| formula | case | functional | remark | result |
|---|---|---|---|---|
| amorphous SiO2 with a surface OH density of 4.1 nm⁻² | reaction O-H* + Si3H8 → O-SiH2(SiH3)* + SiH4 (first ligand exchange), slab area 1.45 nm² per cell | transition-state theory on r2SCAN+rVV10 | this method missed its lab check on barriers; one patch of a glass that a learned potential made | lg(r/s⁻¹) per vacant site for reaction from the gas phase at 100 °C and 1 Torr -16.2; lg(r/s⁻¹) per vacant site for reaction from the gas phase at 200 °C and 1 Torr -12.8; lg(r/s⁻¹) per vacant site for reaction from the gas phase at 300 °C and 1 Torr -10.6; lg(r/s⁻¹) per vacant site for reaction from the gas phase at 400 °C and 1 Torr -9.0; log10 surface reaction rate constant (s⁻¹, from the adsorbed state, 100 °C) -12.0; log10 surface reaction rate constant (s⁻¹, from the adsorbed state, 200 °C) -6.9 |
| clean ZnS(110) in the B3 (zinc-blende) structure | etch step CH3Cl(g) → CH3 (on 1 S) + Cl (on 1 Zn) (CH3Cl breaking its C-Cl bond), 1.22 nm^2 surface supercell | transition-state theory on r2SCAN+rVV10 | not checked against measurements | lg(r/s⁻¹) per free surface site at 25 °C, starting from the gas at a pressure of 1 Torr -5.5; lg(r/s⁻¹) per free surface site at 250 °C, starting from the gas at a pressure of 1 Torr -2.4; lg(r/s⁻¹) per free surface site at 600 °C, starting from the gas at a pressure of 1 Torr -0.5; log10 k_ads→TS (s⁻¹) at 25 °C, adsorbed state as reactant -4.2; log10 k_ads→TS (s⁻¹) at 250 °C, adsorbed state as reactant 2.7; log10 k_ads→TS (s⁻¹) at 600 °C, adsorbed state as reactant 6.5 |
| hydrogen-passivated germanium (110) surface outside the reaction site | reaction C2H4(g) → C2H4* (addition to dangling bonds; one C atom bonds to each site) at two top atoms that face each other across a trough (bare Ge and bare Ge), periodic surface cell, 1.36 nm² | transition-state theory on rev-vdW-DF2//r2SCAN+rVV10 | r2SCAN+rVV10 missed its lab check on barriers | log rate (base 10, s⁻¹ per free site) with the gas at 1 Torr as the initial state, at 400 °C 4.6; log rate (base 10, s⁻¹ per free site) with the gas at 1 Torr as the initial state, at 500 °C 4.3; log10 k_ads→TS (k in s⁻¹) at 300 °C 11.6; log10 k_ads→TS (k in s⁻¹) at 400 °C 11.8; log10 k_ads→TS (k in s⁻¹) at 500 °C 11.9 |
| InF3(01-12) | ligand transfer F* + SOCl2 → Cl* + SOFCl, which hands Cl to a top In atom (originally bonded to 6 F), 1.17 nm² cell | transition-state theory on r2SCAN+rVV10 | this method missed its lab check on barriers; the barrier may be largely the molecule's release from another site | lg(r/s⁻¹) per free surface site at 150 °C, starting from the gas at a pressure of 1 Torr 1.6; lg(r/s⁻¹) per free surface site at 250 °C, starting from the gas at a pressure of 1 Torr 1.5; lg(r/s⁻¹) per free surface site at 350 °C, starting from the gas at a pressure of 1 Torr 1.5; log10 k_ads→TS (s⁻¹) at 150 °C, adsorbed state as reactant 7.2; log10 k_ads→TS (s⁻¹) at 250 °C, adsorbed state as reactant 8.4; log10 k_ads→TS (s⁻¹) at 350 °C, adsorbed state as reactant 9.2 |
| hydroxylated α-Al2O3(0001) (15.3 bridging OH nm⁻²) | reaction O-H* + AsCl3 → O-AsCl2* + HCl (first ligand exchange), slab area 1.37 nm² per cell | transition-state theory on HSE06-D3(BJ)//r2SCAN+rVV10 | r2SCAN+rVV10 missed its lab check on barriers | lg(r/s⁻¹) per vacant site for reaction from the gas phase at 400 °C and 1 Torr 4.3; log10 surface reaction rate constant (s⁻¹, from the adsorbed state, 100 °C) 6.8; log10 surface reaction rate constant (s⁻¹, from the adsorbed state, 200 °C) 7.9; log10 surface reaction rate constant (s⁻¹, from the adsorbed state, 300 °C) 8.6; log10 surface reaction rate constant (s⁻¹, from the adsorbed state, 400 °C) 9.1 |
| Si0.5Ge0.5(100)-(2×1), with one H on each dimer atom | etch step Cl2(g) → Cl (on a further Ge) + Cl (on a further Si), with the surface's Si-Ge parted (the first reaction of Cl2 near the Si-Ge dimer bond of (*Ge)2(*GeH)SiH), near the site: one Ge atom starts bonded to H at 1.54, Si at 2.40, Si at 2.41, Si at 2.44 Å, 1.22 nm² cell | transition-state theory on r2SCAN+rVV10 | this method missed its lab check on barriers; another bond may react more easily; one random arrangement of the alloy | lg(r/s⁻¹) per free surface site at 25 °C, starting from the gas at a pressure of 1 Torr 1.0; lg(r/s⁻¹) per free surface site at 250 °C, starting from the gas at a pressure of 1 Torr 1.6; lg(r/s⁻¹) per free surface site at 600 °C, starting from the gas at a pressure of 1 Torr 2.1; log10 k_ads→TS (s⁻¹) at 25 °C, adsorbed state as reactant 7.1; log10 k_ads→TS (s⁻¹) at 250 °C, adsorbed state as reactant 9.2; log10 k_ads→TS (s⁻¹) at 600 °C, adsorbed state as reactant 10.3 |
| otherwise clean InN(10-10) surface | reaction In(CH3)3(g) + NH2* → NH(In(CH3)2)* + CH4(g) (exchange with a surface group; the two bonds swap partners) at a surface In atom, neighbouring N capped by H, 1.61 nm² simulation cell | transition-state theory on rev-vdW-DF2//r2SCAN+rVV10 | not checked against measurements; other bonds change too; the surface rearranged as it relaxed | log rate (base 10, s⁻¹ per free site) with the gas at 1 Torr as the initial state, at 400 °C 2.7; log rate (base 10, s⁻¹ per free site) with the gas at 1 Torr as the initial state, at 550 °C 2.2; log rate (base 10, s⁻¹ per free site) with the gas at 1 Torr as the initial state, at 700 °C 1.8 |
| OH/H2O-terminated GaN(0001) in a 3:1 ratio over all outermost Ga atoms | reaction O-H* + TiCl4 → O-TiCl3* + HCl (first ligand exchange), periodic surface cell, 1.05 nm² | transition-state theory on RPBE//r2SCAN+rVV10 | r2SCAN+rVV10 missed its lab check on barriers; a higher saddle may lie on the way; other bonds change too; the polar slab has an unscreened field; the saddle may be that of another motion | log rate (base 10, s⁻¹ per free site) with the gas at 1 Torr as the initial state, at 200 °C -12.9; log rate (base 10, s⁻¹ per free site) with the gas at 1 Torr as the initial state, at 300 °C -10.5; log rate (base 10, s⁻¹ per free site) with the gas at 1 Torr as the initial state, at 400 °C -8.8 |
| clean (110)-oriented GaP surface | reaction As(CH3)3(g) → As(CH3)2* + CH3* (dissociative adsorption; As(CH3)2 goes to the P atom and CH3 to the Ga atom) at two bonded surface atoms (bare Ga and bare P), slab area 1.25 nm² per cell | transition-state theory on HSE06-D3(BJ)//r2SCAN+rVV10 | r2SCAN+rVV10 missed its lab check on barriers; a higher saddle may lie on the way | lg(r/s⁻¹) per vacant site for reaction from the gas phase at 400 °C and 1 Torr -7.7; lg(r/s⁻¹) per vacant site for reaction from the gas phase at 550 °C and 1 Torr -6.0; lg(r/s⁻¹) per vacant site for reaction from the gas phase at 700 °C and 1 Torr -4.8; log10 surface reaction rate constant (s⁻¹, from the adsorbed state, 400 °C) -6.6; log10 surface reaction rate constant (s⁻¹, from the adsorbed state, 550 °C) -3.0; log10 surface reaction rate constant (s⁻¹, from the adsorbed state, 700 °C) -0.5 |
| Si(110) with a monolayer of H (one on each outermost Si atom) | etch step (*Si)(*SiH)2Si• + COF2(g) → (*Si)(*SiH)2SiF + COF(g) (the dangling bond taking F from COF2), supercell cross-section 1.25 nm² | transition-state theory on r2SCAN+rVV10 | this method missed its lab check on barriers; semilocal DFT tends to lower or remove radicals' barriers | log10 of the rate of passage through the TS in s⁻¹ per free site from the gas-phase reactant at 1 Torr and 25 °C -12.8; log10 of the rate of passage through the TS in s⁻¹ per free site from the gas-phase reactant at 1 Torr and 250 °C -6.1; log10 of the rate of passage through the TS in s⁻¹ per free site from the gas-phase reactant at 1 Torr and 600 °C -2.3; log10 of the elementary-step rate constant in s⁻¹ from the adsorbed state at T = 25 °C -5.2; log10 of the elementary-step rate constant in s⁻¹ from the adsorbed state at T = 250 °C 2.5 |
| β-Si3N4(0001) with 6.0 NH2 and 6.0 NH per nm² | reaction N-H* + SiH2Me2 → N-SiHMe2* + H2 (first ligand exchange), 1.50 nm² cell | transition-state theory on HSE06-D3(BJ)//r2SCAN+rVV10 with a CCSD(T) cluster correction | r2SCAN+rVV10 missed its lab check on barriers | lg(r/s⁻¹) per vacant site for reaction from the gas phase at 100 °C and 1 Torr -15.5; lg(r/s⁻¹) per vacant site for reaction from the gas phase at 200 °C and 1 Torr -12.1; lg(r/s⁻¹) per vacant site for reaction from the gas phase at 300 °C and 1 Torr -9.8; lg(r/s⁻¹) per vacant site for reaction from the gas phase at 400 °C and 1 Torr -8.2; log10 surface reaction rate constant (s⁻¹, from the adsorbed state, 100 °C) -8.7; log10 surface reaction rate constant (s⁻¹, from the adsorbed state, 200 °C) -4.3 |
| H-covered Ge(001)-2×1 | reaction Ga(CH3)3(g) + H* → Ga(CH3)2* + CH4(g) (exchange with a surface group; the two bonds swap partners) at a surface Sn atom next to Ge, periodic surface cell, 2.56 nm² | transition-state theory on ωB97M-V//r2SCAN+rVV10 with a CCSD(T) cluster correction | not checked against measurements | log rate (base 10, s⁻¹ per free site) with the gas at 1 Torr as the initial state, at 300 °C -4.1; log rate (base 10, s⁻¹ per free site) with the gas at 1 Torr as the initial state, at 400 °C -3.4; log rate (base 10, s⁻¹ per free site) with the gas at 1 Torr as the initial state, at 500 °C -2.9; log10 k_ads→TS (k in s⁻¹) at 300 °C 3.5; log10 k_ads→TS (k in s⁻¹) at 400 °C 4.8; log10 k_ads→TS (k in s⁻¹) at 500 °C 5.8 |
| clean (110) facet of rutile-structured TiO2 | ligand transfer O* + PCl3 → O-PCl2* + Cl*, which hands Cl to a top Ti atom (originally bonded to 5 O), 1.15 nm^2 surface supercell | transition-state theory on r2SCAN+rVV10 | not checked against measurements; a higher saddle may lie on the way; a lower path may exist; a spin crossing wasn't calculated; its electronic state is in doubt; other bonds change too; sensitive to the slab's thickness; the saddle covers only a later part of the step | lg(r/s⁻¹) per free surface site at 350 °C, starting from the gas at a pressure of 1 Torr 4.3 |
| 3C-SiC(001) (2×1), H-covered apart from the site | reaction SiCl4(g) → SiCl3* + Cl* (dissociative adsorption) at the two atoms of one dimer (bare Si and bare Si), periodic surface cell, 1.52 nm² | transition-state theory on HSE06-D3(BJ)//r2SCAN+rVV10 | r2SCAN+rVV10 missed its lab check on barriers | log rate (base 10, s⁻¹ per free site) with the gas at 1 Torr as the initial state, at 1100 °C 3.2; log rate (base 10, s⁻¹ per free site) with the gas at 1 Torr as the initial state, at 1350 °C 3.1; log rate (base 10, s⁻¹ per free site) with the gas at 1 Torr as the initial state, at 1600 °C 3.0; log10 k_ads→TS (k in s⁻¹) at 1100 °C 11.5; log10 k_ads→TS (k in s⁻¹) at 1350 °C 11.6; log10 k_ads→TS (k in s⁻¹) at 1600 °C 11.6 |
| fluorinated β-Ga2O3(010) with 2.9 terminal and 8.7 bridging F per nm² | etch step HCl(g) → Cl (on 1 Ga) + H (on 1 O) (HCl splitting its H-Cl bond, starting over Ga and O), supercell cross-section 1.37 nm² | transition-state theory on r2SCAN+rVV10 | not checked against measurements; the surface is metastable, as it has a lower form | log10 of the rate of passage through the TS in s⁻¹ per free site from the gas-phase reactant at 1 Torr and 600 °C 4.0; log10 of the elementary-step rate constant in s⁻¹ from the adsorbed state at T = 25 °C 5.3; log10 of the elementary-step rate constant in s⁻¹ from the adsorbed state at T = 250 °C 8.4; log10 of the elementary-step rate constant in s⁻¹ from the adsorbed state at T = 600 °C 10.1 |
| bare InP(110) | reaction H2S → SH* + H* (dissociative adsorption), 1.47 nm² cell | transition-state theory on ωB97M-V//r2SCAN+rVV10 | r2SCAN+rVV10 missed its lab check on barriers | log rate (base 10, s⁻¹ per free site) with the gas at 1 Torr as the initial state, at 100 °C -1.3; log rate (base 10, s⁻¹ per free site) with the gas at 1 Torr as the initial state, at 200 °C -0.6; log rate (base 10, s⁻¹ per free site) with the gas at 1 Torr as the initial state, at 300 °C 0.0; log rate (base 10, s⁻¹ per free site) with the gas at 1 Torr as the initial state, at 400 °C 0.4; log10 k_ads→TS (k in s⁻¹) at 100 °C -0.6; log10 k_ads→TS (k in s⁻¹) at 200 °C 2.2 |
| HfF4(100) surface | ligand transfer F* + SiBr4 → Br* + SiFBr3, which hands Br to a top Hf atom (originally bonded to 6 F), 1.52 nm^2 surface supercell | transition-state theory on rev-vdW-DF2//r2SCAN+rVV10 | r2SCAN+rVV10 missed its lab check on barriers | lg(r/s⁻¹) per free surface site at 150 °C, starting from the gas at a pressure of 1 Torr -7.1; lg(r/s⁻¹) per free surface site at 250 °C, starting from the gas at a pressure of 1 Torr -5.8; lg(r/s⁻¹) per free surface site at 350 °C, starting from the gas at a pressure of 1 Torr -4.9; log10 k_ads→TS (s⁻¹) at 150 °C, adsorbed state as reactant 1.6; log10 k_ads→TS (s⁻¹) at 250 °C, adsorbed state as reactant 3.6; log10 k_ads→TS (s⁻¹) at 350 °C, adsorbed state as reactant 4.9 |
| bare monoclinic WO3(001) | etch step CH2F2(g) → CH2F (on 1 O) + F (on 1 W) (CH2F2 breaking its C-F bond), 1.08 nm² cell | transition-state theory on r2SCAN+rVV10 | not checked against measurements | lg(r/s⁻¹) per free surface site at 25 °C, starting from the gas at a pressure of 1 Torr -12.5; lg(r/s⁻¹) per free surface site at 250 °C, starting from the gas at a pressure of 1 Torr -6.8; lg(r/s⁻¹) per free surface site at 600 °C, starting from the gas at a pressure of 1 Torr -3.6; log10 k_ads→TS (s⁻¹) at 25 °C, adsorbed state as reactant -11.2; log10 k_ads→TS (s⁻¹) at 250 °C, adsorbed state as reactant -1.4; log10 k_ads→TS (s⁻¹) at 600 °C, adsorbed state as reactant 3.9 |
| β-ZrF4(100) plus one ZrF4 formula unit | ligand transfer F* + SiCl3(CH3) → Cl* + SiFCl2(CH3), which hands Cl to the added Zr atom (originally bonded to 6 F), 1.54 nm^2 surface supercell | transition-state theory on rev-vdW-DF2//r2SCAN+rVV10 | r2SCAN+rVV10 missed its lab check on barriers | lg(r/s⁻¹) per free surface site at 150 °C, starting from the gas at a pressure of 1 Torr -3.8; lg(r/s⁻¹) per free surface site at 250 °C, starting from the gas at a pressure of 1 Torr -3.1; lg(r/s⁻¹) per free surface site at 350 °C, starting from the gas at a pressure of 1 Torr -2.6; log10 k_ads→TS (s⁻¹) at 150 °C, adsorbed state as reactant 4.4; log10 k_ads→TS (s⁻¹) at 250 °C, adsorbed state as reactant 5.8; log10 k_ads→TS (s⁻¹) at 350 °C, adsorbed state as reactant 6.8 |
| otherwise clean AlN(10-10) | reaction NH3(g) + C2H5* → NH2* + C2H6(g) (exchange with a surface group; the molecule's H atom bonds to the surface group's C atom, and the rest of the molecule stays on the surface) at a surface Al atom, adsorbate on an adjacent N: H, cell area: 1.23 nm² | transition-state theory on HSE06-D3(BJ)//r2SCAN+rVV10 | not checked against measurements | lg(r/s⁻¹) per vacant site for reaction from the gas phase at 1100 °C and 1 Torr 4.0; lg(r/s⁻¹) per vacant site for reaction from the gas phase at 1350 °C and 1 Torr 3.8; lg(r/s⁻¹) per vacant site for reaction from the gas phase at 1600 °C and 1 Torr 3.8; log10 surface reaction rate constant (s⁻¹, from the adsorbed state, 1100 °C) 7.4; log10 surface reaction rate constant (s⁻¹, from the adsorbed state, 1350 °C) 8.3; log10 surface reaction rate constant (s⁻¹, from the adsorbed state, 1600 °C) 9.0 |
| clean (110)-oriented AlAs surface | reaction H2S(g) → SH* + H* (dissociative adsorption; SH goes to the Al atom and H to the As atom) at two bonded surface atoms (bare Al and bare As), slab area 1.36 nm² per cell | transition-state theory on r2SCAN+rVV10 | this method missed its lab check on barriers | lg(r/s⁻¹) per vacant site for reaction from the gas phase at 400 °C and 1 Torr 4.1; lg(r/s⁻¹) per vacant site for reaction from the gas phase at 550 °C and 1 Torr 3.9; lg(r/s⁻¹) per vacant site for reaction from the gas phase at 700 °C and 1 Torr 3.8; log10 surface reaction rate constant (s⁻¹, from the adsorbed state, 400 °C) 7.2; log10 surface reaction rate constant (s⁻¹, from the adsorbed state, 550 °C) 8.3; log10 surface reaction rate constant (s⁻¹, from the adsorbed state, 700 °C) 9.1 |
| diamond(001)-2x1, H-covered except at the site | reaction NH3(g) → NH2* + H* (dissociative adsorption) at the two atoms of one dimer (bare C and bare C), periodic surface cell, 1.01 nm² | transition-state theory on RPBE//r2SCAN+rVV10 | r2SCAN+rVV10 missed its lab check on barriers | log rate (base 10, s⁻¹ per free site) with the gas at 1 Torr as the initial state, at 700 °C -2.4; log rate (base 10, s⁻¹ per free site) with the gas at 1 Torr as the initial state, at 900 °C -1.5; log rate (base 10, s⁻¹ per free site) with the gas at 1 Torr as the initial state, at 1100 °C -0.8 |
| (100)-oriented MgO with a clean surface | ligand transfer O* + POCl3 → O-POCl2* + Cl*, which hands Cl to a top Mg atom (originally bonded to 5 O), 1.41 nm^2 surface supercell | transition-state theory on RPBE//r2SCAN+rVV10 | not checked against measurements; a lower path may exist | lg(r/s⁻¹) per free surface site at 150 °C, starting from the gas at a pressure of 1 Torr -8.5; lg(r/s⁻¹) per free surface site at 250 °C, starting from the gas at a pressure of 1 Torr -6.7; lg(r/s⁻¹) per free surface site at 350 °C, starting from the gas at a pressure of 1 Torr -5.5 |